| Crystal | Symmetry | Theory | Result |
|---|---|---|---|
| LiCdCrF$_{6}$ | No. 163 | r2SCAN | magnetic moment 0.33 μB/atom |
| La2Sc2N3F3 | Pm | r2SCAN | volume per atom 15.2 Å³ per atom |
| InB$_{3}$N$_{2}$P$_{2}$ | No. 44 | PBE+D3(BJ) | volume per atom 14.3 Å³ per atom |
| KScTi2O6 | Amm2 | PBE | average electron effective mass 4.96 m_e |